Calculated properties

anatase TiO₂, vacancy on the Ti sublattice (V_Ti), charge -3, spin 1/2, about C2v symmetry, nucleus: O with 3 Ti at 1.94 to 1.99 Å, 2.66 Å from the atom with the most spin, mean of 4 alike; r²SCAN on HSE06 geometries (remark: this charge is never the stable one); quadrupole coupling eQVzz/h of ¹⁷O: -1.06 MHz; net spin on the atom (in its Voronoi cell): 0.053 electrons
pristine monoclinic HfO₂(-111), ligand transfer O* + MoF6 → O-MoF5* + F*, which hands F to a top Hf atom (originally bonded to 6 O), simulation cell with a 1.31 nm² cross-section parallel to the surface; HSE06-D3(BJ)//r²SCAN+rVV10 (remark: not checked against measurements; a higher saddle may lie on the way); activation barrier (from the adsorbed state): 0.19 eV; transition-state energy (relative to the separated reactants): -2.58 eV; reverse barrier: 0.47 eV
LuSi [Cmcm, orthorhombic], at the r2SCAN equilibrium geometry, lattice constants ordered c < a < b; PBEsol + Boltzmann transport with a constant mean free path (remark: not checked against measurements); transverse orbital magnetoresistance Δρ/ρ (averaged over three axes, with field times mean free path at 100 T nm): 0.61 %; transverse orbital magnetoresistance Δρ/ρ (averaged over three axes, with field times mean free path at 1000 T nm): 30 %; longitudinal orbital magnetoresistance Δρ/ρ (averaged over three axes, with field times mean free path at 100 T nm): 0.32 %; longitudinal orbital magnetoresistance Δρ/ρ (averaged over three axes, with field times mean free path at 1000 T nm): 15 %
the gas-phase dissociation n-C4F9 → 1-C4F8 + F, parent molecule: nonafluorobutyl radical; ωB97M-V//ωB97X-D3(BJ) (remark: not checked against measurements); bond dissociation energy at 0 K: 2.43 eV